Calculated properties

cubic Zn8As5P in #216 / DFT-r2SCAN / interband imaginary permittivity ε″ at 3 eV 13 / interband imaginary permittivity ε″ at 5 eV 10
Ca3InGa in Cmcm / DFT-r2SCAN / interband imaginary permittivity ε″ at 0.5 eV 47 / interband imaginary permittivity ε″ at 0.75 eV 33 / interband imaginary permittivity ε″ at 1 eV 21 / interband imaginary permittivity ε″ at 1.25 eV 22 / interband imaginary permittivity ε″ at 1.5 eV 16 / interband imaginary permittivity ε″ at 2 eV 8.4
SrZn11Ga in C2/m / DFT-r2SCAN / interband imaginary permittivity ε″ at 3 eV 12 / interband imaginary permittivity ε″ at 5 eV 3.2
hexagonal PtPdTc6 in #187 / DFT-r2SCAN / interband imaginary permittivity ε″ at 0.5 eV 51 / interband imaginary permittivity ε″ at 0.75 eV 56 / interband imaginary permittivity ε″ at 1 eV 59 / interband imaginary permittivity ε″ at 1.25 eV 40 / interband imaginary permittivity ε″ at 1.5 eV 44 / interband imaginary permittivity ε″ at 2 eV 49
TaVW3 in Cmcm / DFT-r2SCAN / interband imaginary permittivity ε″ at 0.5 eV 75 / interband imaginary permittivity ε″ at 0.75 eV 40 / interband imaginary permittivity ε″ at 1 eV 29 / interband imaginary permittivity ε″ at 1.25 eV 29 / interband imaginary permittivity ε″ at 1.5 eV 29 / interband imaginary permittivity ε″ at 2 eV 24
tetragonal Ga3RuSc4 in #123 / DFT-r2SCAN / interband imaginary permittivity ε″ at 0.5 eV 17 / interband imaginary permittivity ε″ at 0.75 eV 10 / interband imaginary permittivity ε″ at 1 eV 19 / interband imaginary permittivity ε″ at 1.25 eV 29 / interband imaginary permittivity ε″ at 1.5 eV 34 / interband imaginary permittivity ε″ at 2 eV 27
Y2InN in R-3m / DFT-r2SCAN / interband imaginary permittivity ε″ at 0.5 eV 15 / interband imaginary permittivity ε″ at 0.75 eV 15 / interband imaginary permittivity ε″ at 1 eV 14 / interband imaginary permittivity ε″ at 1.25 eV 13 / interband imaginary permittivity ε″ at 1.5 eV 12 / interband imaginary permittivity ε″ at 2 eV 14
tetragonal IrRh2 in #139 / DFT-r2SCAN / interband imaginary permittivity ε″ at 3 eV 16 / interband imaginary permittivity ε″ at 5 eV 3.9
cubic CoMnTiHf in #216 / DFT-r2SCAN / interband imaginary permittivity ε″ at 0.5 eV 52 / interband imaginary permittivity ε″ at 0.75 eV 50 / interband imaginary permittivity ε″ at 1 eV 39 / interband imaginary permittivity ε″ at 1.25 eV 30 / interband imaginary permittivity ε″ at 1.5 eV 26 / interband imaginary permittivity ε″ at 2 eV 25
BaSrSn6 in P-6m2 / DFT-r2SCAN / interband imaginary permittivity ε″ at 0.5 eV 53 / interband imaginary permittivity ε″ at 0.75 eV 31 / interband imaginary permittivity ε″ at 1 eV 21 / interband imaginary permittivity ε″ at 1.25 eV 15 / interband imaginary permittivity ε″ at 1.5 eV 16 / interband imaginary permittivity ε″ at 2 eV 23
NbAuZnGa in Pmmm / DFT-r2SCAN / interband imaginary permittivity ε″ at 0.5 eV 25 / interband imaginary permittivity ε″ at 0.75 eV 23 / interband imaginary permittivity ε″ at 1 eV 20 / interband imaginary permittivity ε″ at 1.25 eV 16 / interband imaginary permittivity ε″ at 1.5 eV 16 / interband imaginary permittivity ε″ at 2 eV 14
orthorhombic In2Cu3Pd3 in #47 / DFT-r2SCAN / interband imaginary permittivity ε″ at 0.5 eV 90 / interband imaginary permittivity ε″ at 0.75 eV 58 / interband imaginary permittivity ε″ at 1 eV 34 / interband imaginary permittivity ε″ at 1.25 eV 22 / interband imaginary permittivity ε″ at 1.5 eV 17 / interband imaginary permittivity ε″ at 2 eV 14
monoclinic Cu3Ni in #10 / DFT-r2SCAN / interband imaginary permittivity ε″ at 3 eV 8.4 / interband imaginary permittivity ε″ at 5 eV 5.7
cubic AlNiFeZr in #216 / DFT-r2SCAN / interband imaginary permittivity ε″ at 3 eV 14 / interband imaginary permittivity ε″ at 5 eV 12
hexagonal Cd2Gd in #191 / DFT-r2SCAN / interband imaginary permittivity ε″ at 0.5 eV 31 / interband imaginary permittivity ε″ at 0.75 eV 29 / interband imaginary permittivity ε″ at 1 eV 30 / interband imaginary permittivity ε″ at 1.25 eV 23 / interband imaginary permittivity ε″ at 1.5 eV 26 / interband imaginary permittivity ε″ at 2 eV 15
tetragonal AlInYLa in #99 / DFT-r2SCAN / interband imaginary permittivity ε″ at 0.5 eV 12 / interband imaginary permittivity ε″ at 0.75 eV 24 / interband imaginary permittivity ε″ at 1 eV 39 / interband imaginary permittivity ε″ at 1.25 eV 42 / interband imaginary permittivity ε″ at 1.5 eV 37 / interband imaginary permittivity ε″ at 2 eV 26
cubic Rh6Nb2B in #225 / DFT-r2SCAN / interband imaginary permittivity ε″ at 0.5 eV 56 / interband imaginary permittivity ε″ at 0.75 eV 52 / interband imaginary permittivity ε″ at 1 eV 36 / interband imaginary permittivity ε″ at 1.25 eV 25 / interband imaginary permittivity ε″ at 1.5 eV 26 / interband imaginary permittivity ε″ at 2 eV 40
orthorhombic In2CuPd5 in #55 / DFT-r2SCAN / interband imaginary permittivity ε″ at 3 eV 9.9 / interband imaginary permittivity ε″ at 5 eV 5.3
tetragonal Sn2Sr3N2 in #139 / DFT-r2SCAN / interband imaginary permittivity ε″ at 3 eV 8.5 / interband imaginary permittivity ε″ at 5 eV 4.2
Zr5Sb3O in P63/mcm / DFT-r2SCAN / interband imaginary permittivity ε″ at 3 eV 12 / interband imaginary permittivity ε″ at 5 eV 11
ZrTiCu in P4/mmm / DFT-r2SCAN / interband imaginary permittivity ε″ at 3 eV 10 / interband imaginary permittivity ε″ at 5 eV 8.4
tetragonal Ru2MnV in #123 / DFT-r2SCAN / interband imaginary permittivity ε″ at 0.5 eV 43 / interband imaginary permittivity ε″ at 0.75 eV 44 / interband imaginary permittivity ε″ at 1 eV 41 / interband imaginary permittivity ε″ at 1.25 eV 48 / interband imaginary permittivity ε″ at 1.5 eV 53 / interband imaginary permittivity ε″ at 2 eV 47
Heusler Fe2CrGa in Fm-3m / DFT-r2SCAN / interband imaginary permittivity ε″ at 3 eV 19 / interband imaginary permittivity ε″ at 5 eV 7.8
tetragonal CuNi in #129 / DFT-r2SCAN / interband imaginary permittivity ε″ at 0.5 eV 60 / interband imaginary permittivity ε″ at 0.75 eV 45 / interband imaginary permittivity ε″ at 1 eV 34 / interband imaginary permittivity ε″ at 1.25 eV 30 / interband imaginary permittivity ε″ at 1.5 eV 24 / interband imaginary permittivity ε″ at 2 eV 16